Calculated properties

Task: estimate the DFT (PBEsol) result for a neutral vacancy on the Mg sublattice in ordered Mg₀.₅Zn₀.₅O in P4̄m2 (32-atom host supercell).
Answer: cell spin magnetic moment 2 Bohr magnetons and largest atomic spin magnetic moment 0.407 Bohr magnetons

Task: estimate the PBEsol+U+D3(BJ) result for a Sb dopant on a Si site in Ba₂CuO₇Si₂ in P4̄2₁m (1/8 substitution).
Answer: cell spin magnetic moment 3 Bohr magnetons and largest atomic spin magnetic moment 0.655 Bohr magnetons